Calculated properties

| compound | space group | system | method | remark | distance from the V atom to its nearest neighbour, O (charge +3) [Å] | displacement of the V atom from the lattice site (charge +3) [Å] | distance from the V atom to its nearest neighbour, O (charge +1) [Å] | displacement of the V atom from the lattice site (charge +1) [Å] | distance from the V atom to its nearest neighbour, O (charge 0) [Å] | displacement of the V atom from the lattice site (charge 0) [Å] |
|---|---|---|---|---|---|---|---|---|---|---|
| tetragonal BaTiO3 | P4mm | vanadium (V, which isn't a vacancy) on Ba's site | DFT-HSE06 | the perfect host is probably unstable at 0 K | 1.54 | 1.25 | 1.94 | 1.11 | 2.00 | 0.90 |